DFT results

DFT (r2SCAN) run on ZrBeSi in P63/mmc, (10-10) biaxial strain, ε = -1.5% finished: volume = 14.2 Å³ per atom
PBE+U run on Cu2CrP2O8 in P-1 finished: volume = 12.3 Å³ per atom
DFT (LDA) run on Pb2ZrTiO6 in P4/mmm finished: volume = 12.9 Å³ per atom
DFT (PBEsol) run on ordered W0.5Mo0.5O3 in P4/mmm, pressurized to 5 GPa finished: volume = 13.4 Å³ per atom
MACE-MPA-0+D3(BJ) (machine-learned potential) run on Ga8Te2Se3S3 in P3m1 finished: bulk modulus = 34 GPa
revPBE run on Ti4HCl in P2/m finished: volume = 14.8 Å³ per atom
PBE+U run on EuAu5Si3 in Cmcm finished: net moment = 0.00 μB per atom
DFT (PBEsol) run on PdAu7 in Cmmm finished: lattice constant a = 5.781 Å, lattice constant b = 16.15 Å, lattice constant c = 2.900 Å, density = 18.22 g/cm³, mean distance to the nearest neighbour = 2.854 Å, shortest distance from Au to its first shell of neighbours = 2.838 Å
RPBE run on AgCuCo in I4mm, pressurized to 3 GPa finished: density of states within about 0.2 eV of the Fermi level = 0.956 states/eV per atom, mean Fermi velocity = 3.137 10⁵ m/s, spin polarisation near the Fermi level = -69.68 %, largest spin moment on one atom = 1.694 μB
vdW-DF-C09 run on PdCoNi6 in R-3m, pressurized to 5 GPa finished: density of states within about 0.2 eV of the Fermi level = 1.595 states/eV per atom, spin polarisation near the Fermi level = -65.14 %, largest spin moment on one atom = 1.827 μB
DFT (PBEsol) run on ordered MgS0.25Se0.25Te0.5 in P3m1 finished: mean electron mass = 0.21 electron masses
DFT (r2SCAN) run on rhombohedral Sb in R-3m, +2% biaxial strain in the (0001) plane finished: calculated band gap = 0.00 eV [lab value: unstrained Sb (amorphous): band gap 0.1 eV]
DFT (PBEsol) run on Ga7YP8 in P3m1 finished: mean electron mass = 0.62 electron masses
MACE-MPA-0 (machine-learned potential) run on CdGeAs4O2 in P-6m2 (remark: doubtful: it relaxed to a cell whose proportions differ from the given one's by over 8%) finished: lowest optical phonon at the zone centre (negative if imaginary) = -255.7 cm⁻¹
PBEsol+D3 run on SnGeSi2O8 in P321, P321 order with 100% unlike pairs finished: calculated band gap = 2.85 eV
DFT (PBE) run on MgCr4O8 in F-43m, (001) biaxial strain, ε = -1% finished: volume = 11.0 Å³ per atom